* MgO (Fm-3m), H–Ga complex (H(i)–Ga(Mg)): HSE06 Eb for Ga(Mg)^• + H(i)^• → (Ga(Mg)–H(i))^•• (energy cost of separating the pair) -0.34 eV, Eb for Ga(Mg)^• + H(i)′ → (Ga(Mg)–H(i))^× (energy cost of separating the pair) 1.12 eV, Eb for Ga(Mg)′ + H(i)′ → (Ga(Mg)–H(i))′′ (energy cost of separating the pair) 0.03 eV